DFT results

At the B2GP-PLYP-D3(BJ)//ωB97X-D3(BJ) level, the electron-attachment-induced cleavage of vapor-phase TeCl(SH) into neutral Te(SH) and the atomic chlorine anion (remark: not checked against measurements) shows a thermochemical threshold energy at 0 K of -0.99 eV.